When Sb2B3N5 (space group R3m, No. 160) (at 10 gigapascals) is calculated with DFT-PBEsol, the density of states within about 0.2 eV of the Fermi level is 0.242 states/eV per atom.